| compound | space group | system | theory | result |
|---|---|---|---|---|
| rhombohedral AgSbHf₂O₆ | R3 | - | CHGNet 0.3.0 (machine-learned potential) | minimum optical phonon frequency ω_min at the Γ point (imaginary modes negative) 58.51 1/cm |
| chalcopyrite MgSiAs₂ | I4̄2d | - | GGA-PBE | minimum optical phonon frequency ω_min at the Γ point (imaginary modes negative) 76.30 1/cm |
| WZ GaAs | - | - | GGA-PBE | minimum optical phonon frequency ω_min at the Γ point (imaginary modes negative) 55.82 1/cm |
| orthorhombic SrHfO₃ | Imma | uniaxial [100] strain of -1% | GGA-PBEsol | minimum optical phonon frequency ω_min at the Γ point (imaginary modes negative) 78.44 1/cm; relative permittivity εr (electronic contribution, averaged over directions) 4.438; orientationally averaged refractive index in the long-wavelength limit 2.107 |
| NiSc | Pm-3m | +3% biaxial strain in the (001) plane, other dimensions held | MACE-MPA-0 (machine-learned potential) | minimum optical phonon frequency ω_min at the Γ point (imaginary modes negative) 145.2 1/cm |
| cubic KInSn | F4̄3m | - | GGA-PBEsol | minimum optical phonon frequency ω_min at the Γ point (imaginary modes negative) 114.1 1/cm |
| Zr2N2ClBr | Pmm2 | -0.8% biaxial strain in the (001) plane | PBE+D3(BJ) | minimum optical phonon frequency ω_min at the Γ point (imaginary modes negative) 54.14 1/cm; relative permittivity εr (electronic contribution, averaged over directions) 5.595 |
| trigonal Se | P3₂21 | uniaxial [112̄0] strain of -0.75% | PBE+D3(BJ) | minimum optical phonon frequency ω_min at the Γ point (imaginary modes negative) 126.1 1/cm |
| trigonal BaPb₂S₃ | P3̄m1 | - | GGA-PBEsol | minimum optical phonon frequency ω_min at the Γ point (imaginary modes negative) 43.15 1/cm |
| ScAl2B2N5 | R3m | - | GGA-PBEsol | minimum optical phonon frequency ω_min at the Γ point (imaginary modes negative) -88.31 1/cm; relative permittivity εr (electronic contribution, averaged over directions) 5.740; orientationally averaged refractive index in the long-wavelength limit 2.396; optical anisotropy Δn (ne − no) -0.095 |
| theta-CuGa2 | P4/mmm | +1.5% biaxial strain in the (001) plane | r²SCAN | minimum optical phonon frequency ω_min at the Γ point (imaginary modes negative) 75.66 1/cm |
| tetragonal WMoO₆ | P4mm | - | GGA-PBE | minimum optical phonon frequency ω_min at the Γ point (imaginary modes negative) -354.9 1/cm |
| CuPt-ordered GaAlAs₂ | R3m | uniaxial [0001] strain of -4.5% | GFN1-xTB (tight binding) | minimum optical phonon frequency ω_min at the Γ point (imaginary modes negative) 36.33 1/cm |
| rhombohedral BiSbSe₂Te | R3m | - | PBE+D3(BJ) | minimum optical phonon frequency ω_min at the Γ point (imaginary modes negative) 50.09 1/cm |
| rhombohedral AuZn₃SbO₆ | R3̄c | - | SevenNet-l3i5 (machine-learned potential) | minimum optical phonon frequency ω_min at the Γ point (imaginary modes negative) -93.52 1/cm |
| Li2InSn | Fm-3m | at 8 GPa | PET-OMAD-S (machine-learned potential) | minimum optical phonon frequency ω_min at the Γ point (imaginary modes negative) 112.7 1/cm |